First-principles data

- AlPb4Ca5 in P4/mmm, 2 GPa: hybrid DFT (HSE06) near-Fermi-level density of states (DOS, window half-width ≈ 0.2 eV) 0.309 states/eV per atom
- ZrHfGe2O8 in Cm: SevenNet-0 (machine-learned potential) atomic volume 13.3 Å³/atom
- Ag2NiAu9 in C2/m: MACE-MPA-0 (machine-learned potential) enthalpy of formation 0.01 eV/atom
- Sc3PtCu2Al3 in P-62m: DFT (PBEsol) atomic volume 16.7 Å³/atom
- Be3Hg2Se3Te2 in Cm, -2% uniaxial strain parallel to [010]: GW (G₀W₀@r2SCAN) calculated VBM–CBM gap 1.28 eV
- ordered Hg0.75Cd0.25S in Amm2: DFT (PBEsol) shear modulus (VRH average) 15.95 GPa, E_Hill 43.98 GPa, polycrystalline Poisson's ratio ν (Hill average) 0.379, vL (polycrystal) 3.443 km/s, polycrystalline transverse sound velocity 1.520 km/s, θD from elastic constants 173.9 K
- ordered AlSe0.5S0.5 in R3m: DFT-LDA atomic volume 22.4 Å³/atom
- Ca3PdGa3Ge2 in P-62m, +1% biaxial strain in the (0001) plane: DFT-LDA near-Fermi-level density of states (DOS, window half-width ≈ 0.2 eV) 0.325 states/eV per atom